DFT results

When the vacancy–beryllium complex (V_N–Be_B) in c-BN (charge +1, spin 1/2, about C3v symmetry, nucleus: B with 4 N at 1.55 to 1.57 Å, 2.57 Å from the atom with the most spin, mean of 3 alike, the higher in isotropic coupling's size of 2 such) is calculated with HSE06 (remark: the sign means little, as η is near 1), the quadrupole coupling eQVzz/h of ¹¹B is 0.27 MHz and the field-gradient asymmetry η is 1.